Calculated properties

Within r2SCAN meta-GGA, Ba3MgTa2O9 (P-3m1) is found to have an average frequency weighted by the Ba partial VDOS of 111 1/cm, an average frequency weighted by the Mg partial VDOS of 304 1/cm, an average frequency weighted by the Ta partial VDOS of 183 1/cm and an average frequency weighted by the O partial VDOS of 407 1/cm.